SSeW, neutral tungsten vacancy in a sheet, cell size N_atoms = 36; GGA-PBEsol (remark: doubtful); EA: 4.77 eV
SeTeW (P-3m1, #164), sheet, 2-layer; rev-vdW-DF2; EA: 3.53 eV
Ag2GeS3(010) (Cmc21, #36), 10.6 Å thin film; HSE06@PBE; EA: 4.44 eV
beta-Si3N4 (P63/m), (0001) surface, 4.4 Å film; GGA-PBEsol; EA: 4.62 eV; vs observed: Si3N4 (amorphous): electron affinity 2.1 eV
rhombohedral Sb2Se3, sheet, 1L nanosheet; PBE+D3(BJ); EA: 4.79 eV; vs observed: Sb2Se3 (Pnma): electron affinity 4.15 eV
ordered Sn0.5Si0.5O2(010) (Pc, #7), 5.3 Å thin film; LAK; EA: 5.25 eV
corundum-type In2O3 (R-3c), (0001) surface, 12.3 Å film; GGA-PBE; EA: 5.02 eV; vs observed: In2O3 (Ia-3): electron affinity 4.5 eV
ordered Ga0.8Al0.2As(11-20) (Cm, #8), 4.0 Å thin film; r²SCAN; EA: 3.60 eV
O2STeZr2(100) (P21, #4), 11.6 Å thin film; GGA-PBE; EA: 4.18 eV
zinc-blende HgTe(110), 4.6 Å thin film; r²SCAN; EA: 3.65 eV; vs observed: HgTe (F-43m): electron affinity 5.5 eV
chalcostibite CuS2Sb(010), 7.7 Å thin film; PBE+D3; EA: 4.34 eV; vs observed: CuS2Sb (Pnma): electron affinity 3.43 eV (XPS)
rhombohedral SbI3 (R-3), sheet, 3 layers; DFT-LDA; EA: 4.20 eV
2H-GaP(11-20), 5.8 Å thin film; PBEsol+D3(BJ); EA: 4.63 eV; vs observed: GaP (F-43m): electron affinity 3.75 eV
Ba6SiGeI4 (Fdd2), (010) surface, 3.6 Å film; GGA-PBE; EA: 2.08 eV
MgTe, (110) film, thickness of about 12 Å, with substitution of the outermost Te by S; DFT-LDA; EA: 4.03 eV
Br4PbSn (C2/m, #12), sheet, 1L nanosheet; rev-vdW-DF2; EA: 4.42 eV
K2PtSi2(11-20) (P-3m1, #164), 5.7 Å thin film; GGA-PBEsol; EA: 2.57 eV
ordered Ga0.4Al0.6Sb(100) (C2, #5), 9.7 Å thin film; GGA-PBEsol; EA: 4.11 eV
4H-S2Sn, sheet, 2-layer; PBE+D3; EA: 5.32 eV; vs observed: S2Sn (P-3m1): electron affinity 4.16 eV (single crystal, 300 K, slight surface contamination, possible band bending, XPS and IPES)
BiSbSeTe2 (R3m, #160), sheet, 2-layer; r2SCAN+D3(BJ) (remark: doubtful); EA: 4.34 eV
As2Se3, sheet; r²SCAN; EA: 3.69 eV
Al2Ga2N3P(110) (Fmm2, #42), 9.5 Å thin film; HSE06@PBE; EA: 3.34 eV
AsCd(010) (Pbca, #61), 3.9 Å thin film; GGA-PBEsol; EA: 3.79 eV
SSeSnZn (R3m, #160), sheet, 1L nanosheet; MS2 (remark: doubtful); EA: 3.93 eV